{"formula": "brownmillerite-type Ca2Al2O5", "xc": "N12", "remark": "doubtful: it includes the strain energy of another functional's geometry", "formation energy [eV per atom]": -3.00, "measured": "Ca2Al2O5 (phase not stated): formation enthalpy -704 kcal/mol (298 K)"}
{"formula": "Hf2Zr2N3", "sg": "C2/m, #12", "xc": "OFR2", "remark": "doubtful: it includes the strain energy of another functional's geometry", "formation energy [eV per atom]": -1.75}
{"formula": "Bi4P4TeS3", "sg": "Pm, #6", "xc": "BEEF-vdW", "remark": "doubtful: it includes the strain energy of another functional's geometry", "formation energy [eV per atom]": -0.01}
{"formula": "Zr5Ta3Rh", "sg": "Imm2, #44", "xc": "PBEsol", "formation energy [eV per atom]": -0.05}
{"formula": "Sc8Mg3ZnGa4", "sg": "Pm-3m, #221", "xc": "PBEsol", "formation energy [eV per atom]": -0.41}
{"formula": "Co6BSn2", "sg": "Fm-3m, #225", "xc": "PBEsol", "formation energy [eV per atom]": -0.12}
{"formula": "LiAg3Pb4Te4F4", "sg": "I-42m, #121", "xc": "vdW-DF-cx", "remark": "doubtful: it includes the strain energy of another functional's geometry", "formation energy [eV per atom]": -1.13}
{"formula": "MgCu2In", "sg": "P63/mmc, #194", "xc": "HSE06", "remark": "doubtful: it includes the strain energy of another functional's geometry", "formation energy [eV per atom]": -0.13}
{"formula": "GaBSi4P2", "sg": "I-4", "xc": "PET-OMat-S+D3(BJ) (machine-learned potential)", "formation energy [eV per atom]": -0.06}
{"formula": "Sc2ZrGa2", "sg": "P4/mbm, #127", "xc": "r²SCAN+SOC", "remark": "doubtful: it includes the strain energy of another functional's geometry", "formation energy [eV per atom]": -0.55}
{"formula": "Hf6Rh8NiPt", "sg": "I4/mmm, #139", "xc": "r²SCAN-L", "remark": "doubtful: it includes the strain energy of another functional's geometry", "formation energy [eV per atom]": -0.78}
{"formula": "In2PbF4", "sg": "I4/mmm, #139", "xc": "rVV10", "formation energy [eV per atom]": -2.13}